Calculations on mobile electrons in BaAgAs (P6$_{3}$/mmc) with r2SCAN with spin–orbit coupling (remark: The undoped crystal's own electrons and holes change the coefficient by 10 μV/K or more up to 10¹⁸ per cm³ at 600 K and up to 10¹⁹ at 900 K, and the second set's often at heavier doping and lower temperature too. Those values, of which some even have their sign reversed, hang on the gap, and on giving electrons and holes the same relaxation time. r2SCAN usually makes a gap too narrow. HSE06 gives these bands a gap of 0.65 eV) yield a maximum PF/τ at 300 K with a Seebeck coefficient of at least 100 μV/K in magnitude of 18 ×10¹⁰ W/(m K² s).

Calculations on holes in MgGeAs2 (I-42d) with r2SCAN with spin–orbit coupling yield a thermoelectric power at 600 K and a carrier density of 1e+18 cm⁻³ of 550 μV K⁻¹, a thermoelectric power at 600 K and a carrier density of 1e+19 cm⁻³ of 360 μV K⁻¹, a thermoelectric power at 600 K and a carrier density of 1e+20 cm⁻³ of 203 μV K⁻¹ and a thermoelectric power at 600 K and a carrier density of 1e+21 cm⁻³ of 90 μV K⁻¹.

With r2SCAN+rVV10, we obtain for CrSnSe3 (P21/m) (at 600 K) a size of cubic forces relative to harmonic forces in per cent for classical thermal motion of 27, a percent 4-phonon contribution to τ⁻¹ of heat-carrying phonons of 14 and a tunnelling contribution as a percentage of thermal conductivity of 6.

Calculations on Pr$_{3}$Sb$_{5}$O$_{12}$ (I$\bar{4}$3m) with DFT (r2SCAN) yield a band center of the strongest IR absorption of 425 cm⁻¹, a maximum IR mode intensity of 6299 km/mol, a total intensity of the IR-active modes of 18142 km/mol and a highest longitudinal-optic (LO) polar mode frequency of 692 cm⁻¹.